LiVPO₅ (C2/m, monoclinic) / HSE03 / calculated band gap: 2.63 eV
TaGeW₂Si₂ (Amm2, orthorhombic), at 15 GPa / HSEsol / calculated band gap: 0.00 eV
MnRuBr₆ (C2/m, monoclinic), (010) in-plane biaxial strain of -2.4%, no out-of-plane cell relaxation / rev-vdW-DF2 / calculated band gap: 0.00 eV
Hf₂TiSe₄Te₂ (Cm, monoclinic) / r²SCAN+rVV10 / calculated band gap: 0.00 eV